Calculated properties

Compound  Symmetry  System  Method  Remark  Result
cubic CoSi2  No. 225  vacancy-mediated migration of Ir, substitutional on the Co site, paired with V_Co  DFT (r2SCAN)  not checked against measurements; an upper bound; activation energies built on it missed their lab check  activation energy for migration in three dimensions 2.43 eV; energy of the highest solute–vacancy exchange transition state above the lowest-energy solute–vacancy pair 1.85 eV
hexagonal WC  No. 187  vacancy-mediated migration of Cr, substitutional on the W site, paired with V_W  RPBE on r2SCAN geometries  not checked against measurements; activation energies built on it missed their lab check  migration energy in the (001) plane 3.66 eV; upper limit on the migration energy for diffusion in all three dimensions 4.02 eV; energy of the highest solute–vacancy exchange transition state above the lowest-energy solute–vacancy pair 2.91 eV
tetragonal IrO2  No. 136  Ga diffusing interstitially  PBEsol on r2SCAN geometries  not checked against measurements  energy barrier for migration parallel to [001] 0.28 eV; activation energy for migration in three dimensions 1.72 eV; dissolution energy of Ga at the rate-limiting saddle point (reference: bulk gallium) 2.73 eV
diffusion of the N vacancy along the Σ5 (210)[001] symmetric tilt grain boundary in rock-salt TiN  -  -  DFT (r2SCAN)  not checked against measurements  migration activation energy Ea,m parallel to [001] 2.48 eV; migration activation energy Ea,m parallel to [1-20] 2.60 eV; migration barrier along the easiest direction, referenced to bulk -1.30 eV; migration barrier in the easiest direction minus the bulk's, plus the segregation energy -1.31 eV
trigonal Ta2N  No. 162  Cr diffusing interstitially  optB86b-vdW on r2SCAN geometries  not checked against measurements  migration energy in the (001) plane 0.80 eV; activation energy for migration in three dimensions 0.94 eV; dissolution energy of Cr at the rate-limiting saddle point (reference: bulk chromium) 6.86 eV; ΔE (true interstitial − most stable form, on a host atom's site) 0.07 eV; migration barrier for purely interstitial diffusion, without occupying a host lattice site 0.73 eV
TaN  P-62m  K migration by the vacancy mechanism, on Ta's site, paired with a vacancy of Ta  RPBE on r2SCAN geometries  not checked against measurements; activation energies built on it missed their lab check  migration energy in the (001) plane 4.91 eV; upper limit on the migration energy for diffusion in all three dimensions 6.13 eV; energy of the highest solute–vacancy exchange transition state above the lowest-energy solute–vacancy pair 1.50 eV
hexagonal HfB2  No. 191  Be diffusing interstitially  optB86b-vdW on r2SCAN geometries  not checked against measurements  migration energy in the (001) plane 1.43 eV; upper limit on the migration energy for diffusion in all three dimensions 1.67 eV; ΔE (true interstitial − most stable form, on a host atom's site) 0.38 eV; migration barrier for purely interstitial diffusion, without occupying a host lattice site 1.05 eV
Ti5Si3  P63/mcm  Ge migration by the vacancy mechanism, starting from Ge on Ti's site and a vacancy of Ti, whose lowest pair has Ge moved to Si's site  PBEsol on r2SCAN geometries  not checked against measurements; an upper bound; activation energies built on it missed their lab check  energy barrier for migration parallel to [001] 2.49 eV; upper limit on the migration energy for diffusion in all three dimensions 2.74 eV
hexagonal Ta5N6  No. 193  Sc diffusing interstitially  DFT (r2SCAN)  not checked against measurements; the ideal crystal is unstable in this method; a lower path may be missing; may be a little too low, as the path may rely on the cell's periodic images  migration energy in the (001) plane 4.50 eV; upper limit on the migration energy for diffusion in all three dimensions 6.91 eV; dissolution energy of Sc at the rate-limiting saddle point (reference: bulk scandium) 3.12 eV
hexagonal Zr  No. 194  Cr diffusing interstitially  DFT (r2SCAN)  not checked against measurements; activation energies built on it missed their lab check  energy barrier for migration parallel to [001] 0.18 eV
diffusion of the pair of substitutional S and a vacancy on Si sites along the Σ3 (111)[1-10] symmetric tilt grain boundary in fluorite NiSi2  -  -  DFT (PBEsol)  not checked against measurements  migration activation energy Ea,m parallel to [1-10] 1.68 eV; migration activation energy Ea,m parallel to [11-2] 1.68 eV; migration barrier along the easiest direction, referenced to bulk 0.28 eV; migration barrier in the easiest direction minus the bulk's, plus the segregation energy 0.16 eV
trigonal W2C  No. 162  Na diffusing interstitially  RPBE on r2SCAN geometries  not checked against measurements  migration energy in the (001) plane 1.37 eV; activation energy for migration in three dimensions 2.71 eV; dissolution energy of Na at the rate-limiting saddle point (reference: bulk sodium) 7.95 eV
hexagonal Ta2AlC  No. 194  vacancy-mediated migration of Nb, substitutional on the Al site, paired with V_Al  DFT (r2SCAN)  not checked against measurements; activation energies built on it missed their lab check  migration energy in the (001) plane 1.34 eV; energy of the highest solute–vacancy exchange transition state above the lowest-energy solute–vacancy pair 1.34 eV
orthorhombic ZrSi2  No. 63  vacancy-mediated migration of La, Si-site substitution with a V_Si partner, c < a < b setting  RPBE on r2SCAN geometries  not checked against measurements; activation energies built on it missed their lab check  energy barrier for migration parallel to [100] 2.04 eV; upper limit of the migration energy within the (010) plane 2.14 eV; upper limit on the migration energy for diffusion in all three dimensions 3.52 eV
hexagonal Ti3SiC2  No. 194  Pt diffusing interstitially  optB86b-vdW on r2SCAN geometries  not checked against measurements  migration energy in the (001) plane 0.20 eV; dissolution energy of Pt at the rate-limiting saddle point (reference: bulk platinum) 0.41 eV
cubic NbC  No. 225  Be diffusing interstitially  RPBE on r2SCAN geometries  not checked against measurements; the ideal crystal is unstable in this method  activation energy for migration in three dimensions 2.09 eV; dissolution energy of Be at the rate-limiting saddle point (reference: bulk beryllium) 4.85 eV
diffusion of the pair of substitutional B and a vacancy on Si sites along the (103)[010] symmetric tilt grain boundary in C11b WSi2  -  -  DFT (r2SCAN)  not checked against measurements  migration activation energy Ea,m parallel to [010] 1.62 eV; migration activation energy Ea,m parallel to [-301] 2.53 eV; migration barrier along the easiest direction, referenced to bulk 0.92 eV; migration barrier in the easiest direction minus the bulk's, plus the segregation energy -1.11 eV
ZrSiO4  I41/amd  B migration by the interstitial mechanism, path: the lowest for long-range travel, charge -1  DFT (r2SCAN)  not checked against measurements  E_mig 1.22 eV
cubic ZrC  No. 225  vacancy-mediated migration of Ge, substitutional on the Zr site, paired with V_Zr  RPBE on r2SCAN geometries  not checked against measurements; a lower path may be missing; activation energies built on it missed their lab check  activation energy for migration in three dimensions 4.65 eV; energy of the highest solute–vacancy exchange transition state above the lowest-energy solute–vacancy pair 1.42 eV
diffusion of the pair of substitutional S and a vacancy on Sc sites along the Σ5 (310)[001] symmetric tilt grain boundary in L12 Al3Sc  -  -  RPBE  not checked against measurements; a path might leave an antisite behind; a lower path may exist  migration activation energy Ea,m parallel to [1-30] 3.28 eV
TaC  Fm-3m  V migration by the interstitial mechanism  PBEsol on r2SCAN geometries  not checked against measurements  activation energy for migration in three dimensions 0.87 eV; dissolution energy of V at the rate-limiting saddle point (reference: bulk vanadium) 8.67 eV
cubic Mo3Si  No. 223  vacancy-mediated migration of Ga, substitutional on the Mo site, paired with V_Mo  PBEsol on r2SCAN geometries  not checked against measurements; an upper bound; activation energies built on it missed their lab check  activation energy for migration in three dimensions 2.44 eV; energy of the highest solute–vacancy exchange transition state above the lowest-energy solute–vacancy pair 1.04 eV
V2N  P-31m  Au migration by the vacancy mechanism, on V's site, paired with a vacancy of V  DFT (r2SCAN)  not checked against measurements; activation energies built on it missed their lab check  migration energy in the (001) plane 3.14 eV; upper limit on the migration energy for diffusion in all three dimensions 3.33 eV; energy of the highest solute–vacancy exchange transition state above the lowest-energy solute–vacancy pair 3.14 eV
hexagonal TaSi2  No. 180  Re diffusing interstitially  RPBE on r2SCAN geometries  not checked against measurements  activation energy for migration in three dimensions 1.64 eV; dissolution energy of Re at the rate-limiting saddle point (reference: bulk rhenium) 5.62 eV